Computed values

When the ligand transfer F* + SiBr(CH3)3 → Br* + SiF(CH3)3, which hands Br to a top Li atom (originally bonded to 5 F) on (100)-oriented LiF surface (surface unit cell of 1.18 nm²) is calculated with r²SCAN+rVV10 (remark: the product has a lower form), the zero-point correction to the reaction energy (from the separated reactants to the separated products) is 0.05 eV.